First-principles data

At the transition-state theory on rev-vdW-DF2//r²SCAN+rVV10 (no better than guessing on published processes) level, the initial uptake of tricarbonyl(2,3-dimethylbutadiene)ruthenium after the inhibitor acetylacetone (enol) (100 Pa; a full layer wherever it stays) on bare Ru(0001) versus methylated amorphous SiO2 (a model of SiOCH), with 2.8 Si-CH3 and 1.4 OH per nm² (precursor at 10 Pa) (remark: this method missed its lab check on sticking probabilities; first steps on ideal surfaces, not a film's selectivity; one patch of a glass that a learned potential made; the limits are for a further step that takes 1 s or no time; the slab may have a lower form; this approach missed its lab check on selectivity; uptake on Ru(0001) may be too high; uptake on SiOCH may be too low) shows a minimum log10 ratio of the uptake rate on Ru(0001) to that on SiOCH at 250 °C of -5.6, a minimum log10 ratio of the uptake rate on Ru(0001) to that on SiOCH at 350 °C of -4.7, an upper limit of the common logarithm of the uptake rate on Ru(0001) divided by that on SiOCH, 250 °C of -3.2 and an upper limit of the common logarithm of the uptake rate on Ru(0001) divided by that on SiOCH, 350 °C of -2.3.